Simulation summary

Compound, Space group, System, Method, Remark, Result
process WOF4(AsH3)(g) + e⁻ → WOF3(AsH3)(g) + F⁺(g) + 2e⁻, -, -, ωB97M-V//ωB97X-D3(BJ), not checked against measurements, thermochemical threshold energy at 0 K 22.48 eV
clean (111) surface of copper, -, "inhibitor layer of methoxytrimethylsilane (bound by SiMe3(OMe) → SiC4H11O* + ½ H2), 1.48 nm² cell", optB88-vdW//r2SCAN+rVV10, r2SCAN+rVV10 missed its lab check on layers' densities and losses; the full layer is bonded otherwise than a lone molecule; the full layer is unfavourable at 200 °C and 100 Pa; this layer may not form, saturation coverage (until sites run out or further molecules gain over 0.5 eV less than the first) 2.7 molecules per nm²
first intermediate in the aqueous cleavage of the Sn-O bond of Sn(CH3)(OH)2-OSn(OH)2CH3 (a cluster model of a tin-oxo resist) by two HF, -, "3 further explicit waters, etchant at 1 mol/L, its parts already together, a path on which the metal first binds the new group; at this point: with the bond whole and a new group other than water on the metal", B3LYP-D4/C-PCM, -, Sn-O distance (bond to the leaving group) 2.079 Å; Sn-F distance (new bond) 2.083 Å; angle between the new bond and the bond to the leaving group 86 degrees
"hydroxylated m-HfO2(-111) with 2.3 terminal OH, 2.3 bridging OH and 2.3 H2O per nm²", -, "O atom (in CHO2; bonded to C; accepting 3 H bonds from O) of reacted HCOOH (split into CHO2 (on Hf) and H (on O)), coverage 0.76 per nm²", HSE06 ΔSCF on r2SCAN+rVV10 geometries, "its lab check passed, but had no case like this; other products may be lower", "core-level O 1s binding energy (from the vacuum level of the adsorbate-free surface, calibrated to one measured line) 536.86 eV; core-level O 1s binding-energy shift (relative to the substrate's own line) 2.13 eV"
"H2O adsorbed on GaN(10-10), with one F on each top Ga and one H on each top N", -, "coverage 1.01 per nm², intact", r2SCAN+rVV10, -, deformation energy of the surface 0.07 eV; deformation energy of the adsorbate 0.01 eV; interaction energy of the deformed adsorbate and surface -0.81 eV; nonlocal dispersion term of the adsorption energy -0.11 eV; zero-point energy change on adsorption 0.07 eV; highest harmonic wavenumber of the adsorbate 3872 cm-1
reaction Ru(dmbd)(CO)3* → Ru(CO)3* + dmbd* on Ru(0001) precovered with 5.0 O per nm², -, "1.59 nm² cell, dmbd: 2,3-dimethylbutadiene", harmonic transition-state theory on rev-vdW-DF2, "this method missed its lab check on clean surfaces' barriers; the layer rearranges into a higher form than its reference, and a lower one may exist; a lower path may have been missed; only an estimate, as no saddle converged; may be too fast, as any rise to the separated fragments isn't counted; further bonds break past the saddle", "log10 of the forward rate constant in s⁻¹ (200 °C) -10.7; log10 of the forward rate constant in s⁻¹ (300 °C) -6.7; log10 of the forward rate constant in s⁻¹ (400 °C) -3.9; log10 of the reaction probability per collision from the gas (300 °C, if the layer doesn't block it) -1.0"
4H-SiC, P63mc, "Mo on Si's site, in its lowest form at each charge", DD-r2SCAN, not checked against measurements, lowest principal value of the elastic dipole (positive if it expands the crystal) (charge 0) 8.1 eV; middle principal value of the elastic dipole (positive if it expands the crystal) (charge 0) 12.6 eV; highest principal value of the elastic dipole (positive if it expands the crystal) (charge 0) 12.6 eV
neutral Fe atom interacting with a neutral Ag atom in vacuum, -, "lowest electronic state found, classical scattering by the repulsive part of the potential, by centre-of-mass energy", scalar-relativistic ωB97M-V, not checked against measurements, momentum-transfer cross section (at 100 eV) 4.11 Å²; momentum-transfer cross section (at 300 eV) 2.53 Å²; momentum-transfer cross section (at 1000 eV) 1.39 Å²; momentum-transfer cross section (at 3000 eV) 0.755 Å²
"Si-Br bond breaking on halogen-etched silicon with H2O as the attacking species (SiH2(SiH3)-Br cluster, aq.)", -, "3 further explicit waters, in pure water, associative path", DLPNO-CCSD(T)/CBS//B3LYP-D4 plus ωB97M-V/SMD solvation, "this method missed its lab check; no saddle was found, so a constrained structure stands in for it", "Gibbs energy of the first transition state relative to the separated reactants (Si-O forms, 25 °C) 26.9 kJ/mol"
vapor-phase ligand metathesis of HfF4 with Al(C2H5)3 giving Hf(C2H5)F3 and Al(C2H5)2F, -, -, ωB97X-D3(BJ), -, "transition-state entropy at 298 K and 1 bar (relative to the separated reactants, singlet path, step 2 of 2) -169.7 J/(mol K); zero-point contribution to the transition-state enthalpy (relative to the separated reactants, singlet path, step 2 of 2) 4.7 kJ/mol"
gas-phase reaction GaMe2(nBu) → GaMe2 + nBu, -, -, PBE0-D3(BJ), -, Ga-C distance to the leaving ligand in the reactant 1.974 Å; total Wiberg-Mayer bond order to the leaving ligand 0.85; relaxed force constant of the bond that breaks 219 N/m; Bader charge on the leaving ligand in the reactant -0.42 e; electronic dissociation energy to unrelaxed fragments 342 kJ/mol
amorphous Ga-Zn mixed oxide with a molar Ga-to-Zn ratio of 1:1, -, "Ga atom (neighbours O at 1.81, 1.81, 1.83 and 1.88 Å; nearest metal Zn at 2.93 Å; 2.37 Å from the defect) at interstitial H (charge +1; as a hydroxyl; nearest metals Ga at 2.4 Å, Ga at 2.5 Å, Ga at 2.5 Å, Zn at 2.6 Å and Zn at 2.7 Å)", r²SCAN, "not checked against measurements; a learned potential made the glass; without the cell's charged background, about 0.2 eV higher per unit of positive charge; with the core hole its sign may differ", initial-state Ga 1s binding-energy shift (relative to its element's mean in the defect-free film) 0.39 eV; initial-state Ga 1s binding-energy shift (relative to the same atom without the defect) 0.64 eV
CH3(ads) → CH2(ads) + H(ads) on Ir(111) (CH3 precoverage 7.8 nm⁻²), -, 1.03 nm² cell, rev-vdW-DF2, -, C-H distance in the transition state (breaking bond) 1.59 Å; magnitude of the transition state's imaginary frequency (rigid slab) 656 cm-1; net Bader charge on the adsorbate in the transition state -0.16 e; zero-point correction to the forward barrier -0.16 eV
pristine molybdenum (110) substrate, -, "surface Mo atom (bonded to 10 Mo, and to Si of the adsorbate; 0.1 Å above the adsorbate-free surface's top heavy atom) beside the adsorbed product of the step SiH3(NiPr2) → SiH3* + NiPr2*, coverage 0.89 per nm²", r2SCAN ΔSCF on r2SCAN+rVV10 geometries, "its lab check passed, but had no case like this; the product may have lower forms", "core-level Mo 3d5/2 binding energy (from the Fermi level, calibrated to one measured line) 227.67 eV; core-level Mo 3d5/2 binding-energy shift (relative to the substrate's own line) -0.22 eV; initial-state part of the Mo 3d5/2 shift (relative to the substrate's own line) -0.13 eV; final-state (screening) part of the Mo 3d5/2 shift (relative to the substrate's own line) -0.09 eV"
Ca-substituted polar orthorhombic Hf0.5Zr0.5O2 with Ca on 3.12% of cation sites and 1.56% of the O sites vacant to compensate it, -, "clamped to the polar phase's (111) plane at +2% biaxial strain, in its own lowest orientation, one quasi-random Zr16Hf15CaO63 cell", GGA-PBEsol, not checked against measurements, energy relative to the polar Pca21 film 0.0 meV per formula unit
the reaction HCl* → Cl* + H* on Si-terminated NiSi2(111), -, -, harmonic transition-state theory on rev-vdW-DF2, this method missed its lab check on barriers, "log10 of the forward rate constant in s⁻¹ (200 °C) 9.9; log10 of the forward rate constant in s⁻¹ (300 °C) 10.2; log10 of the forward rate constant in s⁻¹ (400 °C) 10.4; log10 of the backward rate constant in s⁻¹ (300 °C, per site at unit coverages) -0.4; log10 of the reaction probability per collision from the gas (300 °C) -2.0"